Relaxed structures from a DFT study of Mn substituting for Si at the coincidence interface of Si-terminated CoSi2(111) with N-terminated wurtzite AlN(000-1)

They can include metastable forms and reference structures, such as a clean host or a free molecule. Learned potentials proposed many of the starting structures, and made any amorphous part.

A slab (Al52Co36MnN52Si71, net moment 10.7 μB), relaxed in r2SCAN with the first 53 atoms held:
212
Lattice="11.2757 0 0 -5.6379 9.765 0 0 0 33.66" pbc="T T F"
N 0.176 6.709 13.651
N 9.715 0.719 13.846
N 4.488 2.232 13.799
N 7.559 2.936 13.782
N -0.649 3.712 13.794
N 2.351 4.533 13.793
N 5.415 5.24 13.789
N -2.798 5.924 13.778
N 3.19 7.514 13.79
N 6.253 8.213 13.85
N -2.012 8.928 13.806
N 0.988 9.7 13.783
N 1.488 1.466 13.862
Al 6.229 1.706 14.346
Al 3.259 0.918 14.441
Al 9.303 2.517 14.44
Al 4.09 4 14.354
Al 7.144 4.7 14.353
Al -1.04 5.482 14.376
Al 1.856 6.281 14.371
Al 4.889 6.96 14.434
Al -0.272 8.388 14.364
Al 1.117 3.248 14.46
Al -3.301 7.631 14.463
Al 2.716 9.279 14.459
Al 0.179 0.21 14.569
Si 2.111 7.807 16.637
Si -1.71 7.852 16.642
Si 2.057 1.276 16.737
Si 9.616 1.294 16.721
Si 0.177 4.501 16.654
Si 5.817 7.832 16.716
Si 5.848 1.311 16.752
Si 3.943 4.515 16.758
Si 7.682 4.557 16.756
Co 0.189 6.721 16.759
Co 0.189 0.208 17.189
Co 3.943 0.233 17.203
Co 7.775 0.165 17.151
Co -1.701 3.445 17.211
Co 1.996 3.418 17.222
Co 3.966 6.725 17.178
Co -3.564 6.808 17.154
Co 5.824 3.458 17.36
Si -1.681 5.663 17.95
Si 2.048 5.628 17.963
Si 0.211 8.884 17.974
Si 7.712 2.344 18.084
Si 0.158 2.354 18.128
Si 3.924 2.384 18.12
Si 5.842 5.656 18.052
Si -3.567 8.929 18.094
Si 3.972 8.88 18.094
Mn 4.511 8.713 5.188
N 0.101 0.136 6.381
N 4.924 7.068 6.387
N 2.878 9.19 6.382
N 9.271 2.467 6.535
N 4.084 3.974 6.498
N -0.224 8.469 6.54
N 3.203 0.951 6.597
N 6.261 1.697 6.601
N 1.035 3.177 6.599
N 7.091 4.74 6.61
N -1.125 5.465 6.626
N 1.915 6.197 6.617
N -3.281 7.733 6.554
Al 5.297 5.283 6.848
Al 1.396 1.361 6.891
Al 4.5 2.275 6.941
Al 2.388 4.462 6.923
Al 0.213 6.748 6.938
Al -1.954 8.915 6.917
Al 1.12 9.655 6.852
Al 9.696 0.77 6.999
Al 7.599 2.962 6.964
Al -0.74 3.666 6.957
Al -2.875 6.035 6.963
Al 3.186 7.439 7.02
Al 6.308 8.203 7.008
N 1.465 1.44 8.848
N 1.087 9.739 8.842
N 9.729 0.708 8.921
N 4.516 2.195 8.887
N 7.527 2.975 8.908
N -0.669 3.712 8.896
N 2.341 4.435 8.892
N 5.387 5.255 8.853
N -2.855 5.949 8.9
N 0.164 6.712 8.903
N 3.222 7.48 8.928
N 6.245 8.23 8.926
N -1.992 8.995 8.888
Al -0.247 8.495 9.337
Al 0.172 0.203 9.45
Al 3.204 0.958 9.416
Al 6.249 1.698 9.412
Al 9.284 2.464 9.393
Al 1.057 3.195 9.419
Al 4.094 3.974 9.358
Al 7.099 4.726 9.418
Al -1.12 5.455 9.411
Al 1.914 6.202 9.364
Al 4.954 6.984 9.437
Al -3.285 7.727 9.387
Al 2.792 9.233 9.431
N 6.24 1.706 11.344
N 9.295 2.463 11.339
N 1.063 3.198 11.349
N 4.091 3.976 11.324
N 7.117 4.714 11.346
N -1.119 5.446 11.314
N 1.926 6.222 11.298
N -3.294 7.709 11.337
N -0.263 8.485 11.285
N 0.184 0.213 11.378
N 3.2 0.958 11.353
N 4.949 6.982 11.364
N 2.775 9.242 11.354
Al 2.351 4.485 11.85
Al 0.181 6.722 11.764
Al 9.722 0.716 11.904
Al 1.48 1.457 11.927
Al 4.501 2.219 11.861
Al 7.557 2.954 11.855
Al -0.671 3.708 11.864
Al 5.388 5.229 11.867
Al -2.838 5.959 11.855
Al 3.203 7.484 11.857
Al 6.258 8.222 11.906
Al -1.994 8.957 11.855
Al 1.028 9.712 11.861
Si 7.718 0.202 19.546
Si -3.569 6.734 19.539
Si 0.19 6.718 19.489
Si 3.954 6.72 19.545
Si 0.188 0.208 19.58
Si 3.944 0.217 19.564
Si -1.696 3.456 19.566
Si 2.053 3.456 19.578
Si 5.826 3.465 19.631
Co -1.669 5.648 20.23
Co 2.049 5.648 20.24
Co 0.192 8.864 20.229
Co 7.715 2.364 20.344
Co 5.833 5.652 20.323
Co -3.568 8.893 20.342
Co 3.948 8.885 20.34
Co 0.181 2.374 20.366
Co 3.935 2.376 20.365
Si 2.064 1.292 21.117
Si 5.828 1.269 21.072
Si 9.586 1.287 21.114
Si 0.187 4.556 21.086
Si 3.939 4.568 21.074
Si 7.724 4.56 21.07
Si -1.682 7.801 21.074
Si 2.064 7.8 21.077
Si 5.831 7.803 21.104
Si 7.714 2.381 22.643
Si -1.682 5.641 22.572
Si 2.07 5.639 22.578
Si 5.833 5.639 22.623
Si -3.565 8.889 22.646
Si 0.195 8.882 22.557
Si 3.956 8.886 22.645
Si 0.193 2.382 22.669
Si 3.949 2.382 22.656
Co 2.081 1.288 23.421
Co 5.832 1.28 23.366
Co 9.58 1.287 23.418
Co 0.193 4.574 23.384
Co 3.945 4.562 23.378
Co 7.722 4.559 23.372
Co -1.677 7.801 23.363
Co 2.066 7.802 23.366
Co 5.834 7.801 23.407
Si -1.68 3.473 24.145
Si 2.067 3.476 24.147
Si 5.834 3.46 24.133
Si 0.195 6.732 24.15
Si 0.193 0.208 24.162
Si 3.966 0.195 24.152
Si 7.697 0.195 24.151
Si -3.548 6.724 24.153
Si 3.939 6.726 24.152
Si 2.118 1.268 25.717
Si 5.833 1.301 25.658
Si 9.55 1.268 25.716
Si 0.196 4.601 25.689
Si 3.949 4.554 25.683
Si 7.718 4.553 25.678
Si -1.687 7.8 25.654
Si 2.079 7.799 25.656
Si 5.835 7.807 25.706
Co 0.196 0.223 26.442
Co 4.012 0.176 26.431
Co 7.656 0.176 26.431
Co -1.672 3.458 26.427
Co 2.064 3.458 26.428
Co 5.835 3.472 26.424
Co -3.56 6.718 26.448
Co 3.955 6.719 26.447
Co 0.196 6.783 26.432
Si 3.941 2.393 27.049
Si 7.728 2.394 27.05
Si 0.196 2.386 27.063
Si -1.682 5.607 27.064
Si 2.073 5.609 27.063
Si 5.836 5.632 27.096
Si -3.578 8.9 27.068
Si 3.971 8.899 27.066

A slab (Al52Co36MnN52Si71, net moment 1 μB), relaxed in r2SCAN with the first 53 atoms held:
212
Lattice="11.2757 0 0 -5.6379 9.765 0 0 0 33.66" pbc="T T F"
N 0.176 6.709 13.651
N 9.715 0.719 13.846
N 4.488 2.232 13.799
N 7.559 2.936 13.782
N -0.649 3.712 13.794
N 2.351 4.533 13.793
N 5.415 5.24 13.789
N -2.798 5.924 13.778
N 3.19 7.514 13.79
N 6.253 8.213 13.85
N -2.012 8.928 13.806
N 0.988 9.7 13.783
N 1.488 1.466 13.862
Al 6.229 1.706 14.346
Al 3.259 0.918 14.441
Al 9.303 2.517 14.44
Al 4.09 4 14.354
Al 7.144 4.7 14.353
Al -1.04 5.482 14.376
Al 1.856 6.281 14.371
Al 4.889 6.96 14.434
Al -0.272 8.388 14.364
Al 1.117 3.248 14.46
Al -3.301 7.631 14.463
Al 2.716 9.279 14.459
Al 0.179 0.21 14.569
Si 2.111 7.807 16.637
Si -1.71 7.852 16.642
Si 2.057 1.276 16.737
Si 9.616 1.294 16.721
Si 0.177 4.501 16.654
Si 5.817 7.832 16.716
Si 5.848 1.311 16.752
Si 3.943 4.515 16.758
Si 7.682 4.557 16.756
Co 0.189 6.721 16.759
Co 0.189 0.208 17.189
Co 3.943 0.233 17.203
Co 7.775 0.165 17.151
Co -1.701 3.445 17.211
Co 1.996 3.418 17.222
Co 3.966 6.725 17.178
Co -3.564 6.808 17.154
Co 5.824 3.458 17.36
Si -1.681 5.663 17.95
Si 2.048 5.628 17.963
Si 0.211 8.884 17.974
Si 7.712 2.344 18.084
Si 0.158 2.354 18.128
Si 3.924 2.384 18.12
Si 5.842 5.656 18.052
Si -3.567 8.929 18.094
Si 3.972 8.88 18.094
Mn 3.653 5.711 5.178
N 4.055 4.056 6.392
N 2.007 6.179 6.388
N 4.871 6.892 6.382
N 3.213 0.972 6.47
N -1.093 5.461 6.511
N 2.767 9.228 6.525
N 0.162 0.169 6.591
N 6.222 1.735 6.613
N 9.278 2.455 6.618
N 1.042 3.184 6.638
N 7.128 4.722 6.57
N -3.305 7.71 6.588
N -0.244 8.455 6.594
Al 4.427 2.269 6.848
Al 0.238 6.642 6.844
Al 1.527 1.406 6.934
Al -0.702 3.759 6.941
Al -2.813 5.908 6.903
Al 6.164 8.125 6.885
Al -2.007 9.039 6.918
Al 1.095 9.723 6.95
Al 9.67 0.662 6.952
Al 7.534 3.023 6.975
Al 2.345 4.455 7.038
Al 5.442 5.194 7.01
Al 3.189 7.534 6.99
N 0.221 6.735 8.839
N 6.235 8.209 8.845
N 9.736 0.715 8.899
N 1.469 1.448 8.889
N 4.516 2.245 8.855
N 7.564 2.943 8.918
N -0.678 3.69 8.889
N 2.342 4.454 8.929
N 5.374 5.224 8.933
N -2.852 5.99 8.884
N 3.223 7.476 8.912
N -1.997 8.96 8.864
N 1.02 9.743 8.891
Al -1.106 5.478 9.32
Al 0.181 0.197 9.425
Al 3.223 0.965 9.363
Al 6.229 1.722 9.419
Al 9.3 2.452 9.436
Al 1.044 3.19 9.437
Al 4.088 3.97 9.439
Al 7.132 4.725 9.38
Al 1.929 6.228 9.409
Al 4.943 6.972 9.436
Al -3.3 7.718 9.403
Al -0.262 8.467 9.382
Al 2.772 9.236 9.386
N 3.209 0.954 11.329
N 6.234 1.714 11.35
N 7.131 4.711 11.332
N -1.109 5.451 11.27
N 1.928 6.23 11.315
N -3.306 7.715 11.337
N -0.274 8.474 11.3
N 2.772 9.247 11.332
N 0.182 0.202 11.362
N 9.302 2.458 11.358
N 1.063 3.203 11.359
N 4.084 3.973 11.363
N 4.951 6.988 11.36
Al -2.829 5.957 11.838
Al 0.176 6.715 11.775
Al 9.723 0.708 11.905
Al 1.483 1.452 11.909
Al 4.497 2.212 11.874
Al 7.558 2.955 11.856
Al -0.672 3.718 11.861
Al 2.345 4.487 11.869
Al 5.402 5.23 11.861
Al 3.206 7.497 11.86
Al 6.253 8.223 11.919
Al -2.003 8.96 11.861
Al 1.025 9.715 11.853
Si 7.718 0.202 19.546
Si -3.569 6.734 19.539
Si 0.19 6.718 19.49
Si 3.954 6.72 19.545
Si 0.188 0.208 19.58
Si 3.943 0.217 19.564
Si -1.696 3.456 19.566
Si 2.053 3.456 19.579
Si 5.826 3.465 19.631
Co -1.669 5.648 20.23
Co 2.049 5.648 20.24
Co 0.192 8.864 20.229
Co 7.715 2.364 20.344
Co 5.833 5.652 20.323
Co -3.568 8.893 20.342
Co 3.948 8.885 20.34
Co 0.181 2.374 20.366
Co 3.935 2.376 20.365
Si 2.064 1.292 21.117
Si 5.828 1.269 21.073
Si 9.586 1.287 21.114
Si 0.187 4.556 21.086
Si 3.939 4.568 21.075
Si 7.724 4.56 21.07
Si -1.682 7.801 21.074
Si 2.064 7.8 21.077
Si 5.831 7.803 21.104
Si 7.714 2.381 22.643
Si -1.682 5.641 22.572
Si 2.07 5.639 22.579
Si 5.833 5.639 22.623
Si -3.565 8.889 22.646
Si 0.195 8.882 22.557
Si 3.956 8.886 22.645
Si 0.193 2.382 22.669
Si 3.949 2.382 22.656
Co 2.081 1.288 23.421
Co 5.832 1.28 23.366
Co 9.58 1.287 23.418
Co 0.193 4.574 23.384
Co 3.945 4.562 23.378
Co 7.722 4.559 23.372
Co -1.677 7.801 23.363
Co 2.066 7.802 23.366
Co 5.834 7.801 23.407
Si -1.68 3.473 24.145
Si 2.067 3.476 24.148
Si 5.834 3.46 24.133
Si 0.193 0.208 24.162
Si 3.966 0.195 24.152
Si 7.697 0.195 24.151
Si -3.548 6.724 24.153
Si 0.195 6.732 24.15
Si 3.939 6.726 24.153
Si 2.119 1.268 25.717
Si 5.833 1.301 25.658
Si 9.55 1.268 25.716
Si 0.196 4.601 25.69
Si 3.949 4.554 25.683
Si 7.719 4.553 25.678
Si -1.687 7.8 25.654
Si 2.079 7.799 25.656
Si 5.835 7.807 25.706
Co 0.196 0.223 26.442
Co 4.012 0.176 26.432
Co 7.656 0.176 26.431
Co -1.672 3.458 26.427
Co 2.064 3.458 26.429
Co 5.835 3.472 26.424
Co -3.56 6.718 26.448
Co 3.955 6.719 26.447
Co 0.196 6.783 26.433
Si 3.941 2.394 27.049
Si 7.728 2.394 27.05
Si 0.196 2.386 27.063
Si -1.682 5.607 27.064
Si 2.073 5.609 27.063
Si 5.836 5.632 27.096
Si -3.578 8.9 27.068
Si 3.971 8.899 27.067
